Calculated properties

FrAu3SeS [Cm] / rev-vdW-DF2 (remark: doubtful: it includes the strain energy of another functional's geometry) / alloy formation enthalpy from the P-3m1 parent compounds FrAu3Se2 and FrAu3S2 2.644 meV atom⁻¹
Fr2Au6SeS3 [Cm, #8] / rev-vdW-DF2 (remark: doubtful: it includes the strain energy of another functional's geometry) / alloy formation enthalpy from the P-3m1 parent compounds FrAu3Se2 and FrAu3S2 1.647 meV atom⁻¹